Simulation summary

Within WC, Cs4Te5Se [Cm] (remark: doubtful: it includes the strain energy of another functional's geometry) is found to have a ΔE_mix vs. Cmc21 Cs2Te3 and Cmc21 Cs2Se3 of 23.81 meV per atom.